Simulation summary

hexagonal GaYO3 (space group P6_3cm, no. 185) was studied in r²SCAN (remark: signs depend on the cell's orientation), where its ionic contribution to the electro-optic coefficient r33 equals -0.41 pm/V, its ionic contribution to the electro-optic coefficient r51 equals 0.25 pm/V and its ionic contribution to the electro-optic coefficient r13 equals 0.11 pm/V.
Zn3TeSe2 (space group Cc, no. 9) was studied in r2SCAN+rVV10 and r2SCAN, where its electron Fröhlich coupling constant equals 0.315, its electron polaron binding energy E_p equals 9.2 meV, its electron polaron effective mass equals 0.13 mₑ, its Fröhlich coupling constant α for holes equals 0.649, its h⁺ polaron binding energy equals 19 meV and its effective longitudinal optical phonon frequency equals 29 meV.